crystal & symmetry & functional & remark & energy of formation [eV per atom] \\
\hline
NbW & Cmme & r2SCAN+D3(BJ) & - & 0.0 \\
Cu4PtRuMg2 & I4/mmm, #139 & MS2 & doubtful: it includes the strain energy of another functional's geometry & -0.1 \\
CsNaOsO$_4$ & I-4 & HSE06 hybrid DFT & - & -1.3 \\
HfZnCuAl & F-43m & MS0 & - & -0.3 \\
NiWS4 & P2/c & BEEF-vdW & - & -0.3 \\
Sb$_3$AlNAs$_3$ & Cm & optB88-vdW & doubtful: it includes the strain energy of another functional's geometry & 0.1 \\
BaRh3Al2 & P6/mmm & WC & doubtful: it includes the strain energy of another functional's geometry & -0.7 \\
La$_2$Ru$_2$GeSi & P4mm & DFT-LDA & doubtful: it includes the strain energy of another functional's geometry & -0.7 \\
Ba$_2$CaPbTe$_4$ & P2/m & DFT (PBEsol) & - & -1.4 \\
Zr$_3$Mg$_2$ & R-3m & TM & - & 0.1 \\
SrOsIrSe6 & P312 & r2SCAN meta-GGA & doubtful: it relaxed to a cell whose proportions differ from the given one's by over 8% & -0.5 \\
Sr$_2$Cd$_3$O$_5$ & Cmmm & DFT (PBEsol) & - & -1.6 \\
BaWS$_4$ & I4$_1$/a & rMS-RPBEl & - & -1.0 \\
LaScNiCu & Amm2 & DFT (PBEsol) & - & -0.2 \\
InBiTe$_2$ & R3m & DFT-LDA & - & -0.2 \\
HfVAl & P4/nmm & r2SCAN-L & doubtful: it includes the strain energy of another functional's geometry & -0.2 \\